Simulation summary

Task: estimate the DFT (r2SCAN) result for MoB2O6 (space group P2/c, no. 13).
Answer: ρ 3.39 g/cm3, ΔE vs. competing phases 49 meV per atom and cohesive energy 6.18 eV atom⁻¹